First-principles data

zinc-blende ZnS, Vac$_{S}$-Vac$_{S}$ complex, charge -2, atom: S with 4 Zn at 2.30 to 2.86 Å, 3.6 Å from the defect | r2SCAN (remark: the vacancy's electrons may be shared out unevenly) | Bader charge of S (ground state) -0.95 e | change in the Bader charge of S (from the perfect crystal) -0.01 e
one Cl atom on free-standing monolayer 1H-MoS$_{2}$ with two S vacancies, one in each face and as close as they can be, where the atom lands | r2SCAN+rVV10 | size of the largest atomic moment that opposes the main one (in its PAW sphere) 0.14 μB | size of the largest atomic moment (in its PAW sphere) 0.52 μB
beta-silicon nitride (P6$_{3}$/m), Hf$_{Si}$-Si$_{N}$ complex, charge 0, spin 1/2, on the N site with 3 Si at a mean 1.74 Å, about C1 symmetry, nucleus: Hf with 4 N at 2.02 to 2.83 Å, part of the defect, 2.68 Å from the atom with the most spin | DD-PBE0 on HSE06 geometries | net spin on the atom (in its Voronoi cell) 0.202 electrons
TiN(111) slab capped by a complete O plane in place of the next N plane, with one O–H bond per three capping O atoms, Ti atom (in Cl3Ti; bonded to 3 Cl, and to 3 O of the surface) of the adsorbed product of the step O-H* + TiCl4 → O-TiCl3* + HCl, adsorbate coverage of 1.08 per nm² | RPBE ΔSCF on r2SCAN+rVV10 geometries (remark: not checked against measurements; an idealized termination; the product may have lower forms; less sure for a transition metal in a compound) | core-level Ti 2p3/2 binding-energy shift (relative to Ti bonded to 4 Cl in gaseous TiCl4, after adding the adsorbate-free surface's work function) -5.23 eV
a single Bi adatom on graphene | r2SCAN+rVV10 | distance to the nearest C atom (at its lowest site) 3.89 Å | height above the clean surface's outermost atom (at its lowest site) 3.65 Å | Bader charge (at its lowest site) 0.03 e | magnitude of its Hirshfeld spin moment (at its lowest site) 2.85 μB
amorphous indium zinc oxide with an atomic In:Zn ratio of 1:1, Zn atom (bonded to 3 O; to 4 O without the defect; 3.10 Å from the defect) at an O vacancy holding one H (charge -1; as H on metal; the missing O was bonded to 3 In; nearest metals In at 2.1 Å, In at 2.2 Å, In at 2.3 Å, Zn at 3.1 Å and Zn at 3.2 Å) | r2SCAN (remark: such values missed their lab check; a learned potential made the glass; it may ionize in a larger cell; metals trap two of the electrons, and in HSE06 such forms are almost never as stable as charge +1) | quadrupole coupling C_Q of ⁶⁷Zn 12.4 MHz | field-gradient asymmetry η 0.12
amorphous gallium zinc oxide with an atomic Ga:Zn ratio of 2:1, O atom (bonded to 1 Ga and 3 Zn; 3.51 Å from the defect) at an O vacancy (charge 0; the missing O was bonded to 2 Ga and 1 Zn; nearest metals Ga at 1.5 Å, Ga at 1.5 Å, Zn at 2.3 Å, Ga at 2.9 Å and Ga at 3.3 Å) | r2SCAN (remark: not checked against measurements; a learned potential made the glass; with the core hole its sign may differ) | initial-state O 1s binding-energy shift (relative to its element's mean in the defect-free film) -0.04 eV | initial-state O 1s binding-energy shift (relative to the same atom without the defect) 0.14 eV
reaction of the SiGe model cluster GeH$_{3}$-SiH$_{3}$ with OH⁻ and N(CH$_{3}$)$_{4}$⁺ in water that breaks the Ge–Si bond, with 3 extra waters treated explicitly, 1 mol L⁻¹ preassembled etchant, direct pathway involving no adduct | ωB97M-V/C-PCM//B3LYP-D4 (remark: this method missed its lab check; the change with temperature is unreliable; ωB97M-V's barriers for Ge and SiGe are far above those from measured etch rates) | log10 of the Eyring rate per bond in s⁻¹ (80 °C, 1 mol/L of preassociated etchant) -3.4
bare Ta(110), Si atom (bonded to 2 N and 2 C) of intact adsorbed SiMe2(NMe2)2, coverage 0.81 per nm² | RPBE ΔSCF on r2SCAN+rVV10 geometries (remark: not checked against measurements; at best metastable, as a reacted form is lower) | core-level Si 2p3/2 binding-energy shift (relative to Si bonded to 2 N and 2 C in gaseous SiMe2(NMe2)2, after adding the adsorbate-free surface's work function) 0.86 eV
alpha-gallium nitride, Mn$_{Ga}$-Vac$_{N}$ complex, total magnetic moment 3 μB for q = +2 and 4 μB for q = +1 | HSE06 + one-dimensional multiphonon theory (remark: from an extrapolated curve; other routes probably dominate; such values missed their lab check badly, and real capture can be far faster) | direct multiphonon capture cross-section at 300 K (electron capture at charge +2) 3e-24 cm² | direct multiphonon capture cross-section at 450 K (electron capture at charge +2) 5.8e-23 cm² | direct multiphonon capture coefficient at 300 K (electron capture at charge +2) 7.9e-17 cm³/s | activation energy of the capture cross-section near 300 K (electron capture at charge +2) 0.16 eV
oxidation of the Si-Si bond of cluster-model silicon, Si(OH)$_{3}$-Si(OH)$_{3}$, by the HO$_{2}$⁻ ion in water, +3 explicit H₂O, c(etchant) = 1 mol/L, stepwise oxidation, alternative to the most favorable path found | PBE0-D3(BJ)/SMD//B3LYP-D4 (remark: this method missed its lab check) | Gibbs energy barrier at 25 °C (largest rise from the reactants or any minimum reached first) 33.1 kJ/mol
Al$_{2}$Sc (Fd$\bar{3}$m), free-standing 1.19 nm diameter [110] nanowire, 33-atom Al$_{22}$Sc$_{11}$ repeat unit, axial transport at 300 K | PBEsol on rescaled r2SCAN geometries (remark: not checked against measurements) | ballistic conductance 4.84 G₀ | ballistic conductance per cross-sectional area 0.340 ×10¹⁵ S/m² | ratio to the bulk's ballistic conductance per area 0.624 | ratio to the bulk's conductivity (at the same constant relaxation time) 0.289 | share of the ballistic conductance in the majority spin channel 60 %